Computed values

crystal; symmetry; system; theory; remark; result
titanium trialuminide; I4/mmm, No. 139; Li dopant on an Al site, the lowest of the inequivalent sites; r²SCAN; -; "Bader charge of Li 0.83 e; magnetic moment of Li 0.0 μB; relaxation volume 1.3 Å³; shortest Li-Ti distance 2.77 Å; shortest Li-Al distance 2.84 Å"
ruthenium; P63/mmc, No. 194; vacancy-assisted Li migration, on Ru's site, paired with a vacancy of Ru; r²SCAN; -; "Bader charge of Li (in the lowest state) 0.83 e; magnetic moment of Li (in the lowest state) 0.0 μB; relaxation volume (in the lowest state) -5.0 Å³; shortest Li-Ru distance (in the lowest state) 2.62 Å"
cobalt; P63/mmc, No. 194; brittle cleavage along a (0001) sheet of Li solutes occupying Co lattice sites, 4.78 Li per nm² or 1 per 4 primitive cells of the plane, neutral cell, cut between atomic planes 1.98 Å apart, with Li in the crystal before cleaving; GGA-PBEsol; -; "Bader charge of Li 0.80 e; shortest Li-Co distance 2.459 Å; magnetic moment of Li 0.02 μB; expansion normal to the sheet 0.03 Å"
InP; F-43m; interstitial Li at the antiphase boundary on (110), after sliding sideways from the ideal structure, charge +1; r²SCAN; -; "Bader charge of Li (on the lowest site in the fault) 0.87 e; distance from Li to its nearest atom (on the lowest site in the fault) 2.508 Å; Bader charge of Li (far from the fault) 0.87 e; distance from Li to its nearest atom (far from the fault) 2.506 Å"
excess Li atom in non-crystalline Ti42C17N41; -; relaxed from the largest voids, mean over sites; r²SCAN; a learned potential made the glass; "Bader charge of Li (at the easiest hop's saddle) 0.87 e; Bader volume of Li (at the easiest hop's saddle) 3.2 Å³; magnetic moment of Li (at the easiest hop's saddle) 0.0 μB; distance from Li to its nearest atom (at the easiest hop's saddle) 1.95 Å"
lone lithium (Li) atom on free-standing monolayer hexagonal BN with a single B vacancy whose 3 surrounding atoms are O-substituted; -; where it lands; r2SCAN+rVV10; -; "Bader charge of Li 0.43 e; Hirshfeld moment of Li 0.49 μB; net spin moment 1 μB; shortest Li-O distance 1.92 Å"
an extra Li atom in amorphous SiOCN with 11% H; -; charge +1, mean over cells; r²SCAN; the glass is a bond-switching model; "Bader charge of Li (at the transition state of migration) 0.92 e; net spin moment (at the transition state of migration) 0 μB; distance from Li to its nearest atom (at the transition state of migration) 1.91 Å; strain energy of the glass (at the transition state of migration) 0.67 eV"
isolated Li atom on suspended defect-free graphene, strained 6% biaxially in tension; -; where it lands; r2SCAN+rVV10; -; "Bader charge of Li 0.92 e; shortest Li-C distance 2.28 Å"
single Li atom on S-deficient freestanding monolayer 1T-HfS2, with a closest pair of S atoms removed from the top and bottom surfaces; -; where it lands; r2SCAN+rVV10; -; "Bader charge of Li 0.91 e; Hirshfeld moment of Li 0.01 μB; net spin moment 1 μB; shortest Li-S distance 2.36 Å"
GaN; P63mc; interstitial Li at the I1 stacking fault on (0001), charge +1; r²SCAN; -; "Bader charge of Li (on the lowest site in the fault) 0.84 e; distance from Li to its nearest atom (on the lowest site in the fault) 1.908 Å; Bader charge of Li (far from the fault) 0.85 e; distance from Li to its nearest atom (far from the fault) 1.943 Å"
excess Li atom in non-crystalline LaAlO3; -; charge +1, mean over cells; r²SCAN; a learned potential made the glass; "Bader charge of Li (at the transition state of migration) 0.88 e; net spin moment (at the transition state of migration) 0 μB; distance from Li to its nearest atom (at the transition state of migration) 1.75 Å; strain energy of the glass (at the transition state of migration) 1.78 eV"
copper; Fm-3m, No. 225; Li_Cu at the unstable stacking fault along the 1/6[11-2] slip path on (111); r²SCAN; -; "Bader charge of Li (on the site nearest the fault plane) 0.84 e; distance from Li to its nearest atom (on the site nearest the fault plane) 2.475 Å; Bader charge of Li (far from the fault) 0.84 e; distance from Li to its nearest atom (far from the fault) 2.539 Å; relaxation volume (far from the fault) 0.4 Å³"
Li adatom on free-standing 1T-phase PtSe2 monolayer with a single Pt monovacancy; -; where it lands from above; r2SCAN+rVV10; -; "Bader charge of Li 0.91 e; Hirshfeld moment of Li 0.01 μB; net spin moment 1 μB; shortest Li-Se distance 2.50 Å"
tantalum disilicide; P6222, No. 180; vacancy-assisted Li migration, on Si's site, paired with a vacancy of Si; r²SCAN; -; "Bader charge of Li (in the lowest state) 0.82 e; magnetic moment of Li (in the lowest state) 0.0 μB; relaxation volume (in the lowest state) 0.7 Å³; shortest Li-Si distance (in the lowest state) 2.51 Å; shortest Li-Ta distance (in the lowest state) 2.66 Å"
IGZO; P2/m, No. 10; Sn dopant on an In site adjacent to a Li dopant on a Zn site, Ga and Zn ordered in rows, charge 0, on the In site with 6 O at 2.17 to 2.23 Å, atom: Li with 5 O at 1.96 to 2.42 Å, part of the defect; r²SCAN; -; Bader charge of Li (ground state) 0.86 e
an extra Li atom in amorphous WN; -; relaxed from the largest voids, mean over sites; r²SCAN; a learned potential made the glass; "Bader charge of Li (at the easiest hop's saddle) 0.85 e; Bader volume of Li (at the easiest hop's saddle) 2.6 Å³; magnetic moment of Li (at the easiest hop's saddle) 0.0 μB; distance from Li to its nearest atom (at the easiest hop's saddle) 1.76 Å"